Calculated properties

Cu2O in Pn-3m, Mg on Cu's site next to Na on Cu's site, charge +1 by r²SCAN (remark: such values missed their lab check, which had only other elements) → initial-state Cu 2p core-level binding-energy shift relative to the perfect crystal (single atom 2.9 Å from the defect center, lower value of the 2 inequivalent sites at that distance) 0.47 eV, Cu 2p BE(defective) − BE(pristine), initial state only, 2-atom mean for the higher-valued of 2 kinds of site at 2.9 Å from the defect centre 0.57 eV, Cu 2p binding-energy shift from the defect-free crystal in the initial-state approximation (average of 2 atoms 3.4 Å from the defect center) 0.38 eV, Cu 2p binding energy shift relative to defect-free bulk in the initial-state approximation (single atom 4.2 Å from the defect centre) 0.31 eV, Cu 2p binding energy shift relative to defect-free bulk in the initial-state approximation (single atom 4.3 Å from the defect centre) 0.28 eV, Cu 2p binding energy shift relative to defect-free bulk in the initial-state approximation (single atom 4.7 Å from the defect centre) -0.17 eV